Calculated properties

## gas-phase dissociative ionization e⁻ + LaCl2(OEt) → LaCl2 + OEt⁺ (rearranged) + 2 e⁻
r2SCAN-D4//ωB97X-D3(BJ) results
remark: not checked against measurements
thermodynamic threshold energy at 0 K: 11.16 eV

## the gas-phase dissociative ionization e⁻ + CrCpF → CrCp⁺ + F + 2 e⁻
ωB97M-V//ωB97X-D3(BJ) results
remark: not checked against measurements
thermodynamic threshold energy at 0 K: 11.93 eV

## the gas-phase dissociative electron attachment e⁻ + MgCp2(OH2) → MgCp2⁻ + H2O
PBE0-D3(BJ)//ωB97X-D3(BJ) results
remark: not checked against measurements
thermodynamic threshold energy at 0 K: 0.47 eV

## gas-phase dissociative electron attachment e⁻ + CuCp(PH3) → Cu(PH3) + Cp⁻
CCSD(T)//ωB97X-D3(BJ) results
remark: not checked against measurements
thermodynamic threshold energy at 0 K: 2.24 eV